[DFT-LDA] trigonal CsBiMo₂O₈ in P3̄m1: computed band gap = 3.3 eV